| Crystal | Space group | Case | Method | Result |
|---|---|---|---|---|
| TiNi4Al5 | P4/mmm | Zn substituting for Ni (site 2 of 2), 1 in 16 | PBEsol | density of states within about 0.4 eV of the Fermi level 0.481 states/eV per atom |
| Ti5C3Si2 | R-3m | Ta substituting for Ti (site 1 of 3), 1 in 20 | r2SCAN | lattice constant a 3.069 Å; lattice constant c 45.74 Å; mean distance from the doped site to its 6 nearest neighbours 2.203 Å; change in volume per atom 0.380 % |
| BeAg₂GeSe₄ | I4̄ | Br dopant on a Se site, 1 of 16 replaced | HSE06 | lattice constant a 5.940 Å; lattice constant c 10.68 Å; mean distance from the doped site to its 4 nearest neighbours 2.735 Å; change in volume per atom 1.822 % |
| Nb4MoCN4 | P3m1 | neutral Nb vacancy (site 4 of 4), 40-atom cell | LDA | density of states within about 0.4 eV of the Fermi level 0.295 states/eV per atom |
| wolframite-type magnesium tungsten oxide | - | Zn dopant on a W site, 1 of 4 replaced | r2SCAN | net spin moment of the cell 4 μB; largest spin moment on one atom 0.926 μB |
| SrAl | - | (112̄0)-oriented film, thickness: approx. 9 Å | HSE06 | calculated band gap 0.0 eV |
| Ti3InAl2 | P4/mmm | (110) surface, 8.1 Å film | PET-MAD-S 1.6 (machine-learned potential) | surface energy 1.7 J/m2 |
| TiPt | P4/mmm | neutral O interstitial, 32-atom cell, Ti-rich | PBEsol | defect formation energy -2.8 eV |